Within r2SCAN, Ti3CrRh2 [Cmmm] is found to have a B0 of 201 GPa.
Hg3BeSe4 [#121] was studied in r2SCAN+rVV10, where its B0 equals 59 GPa.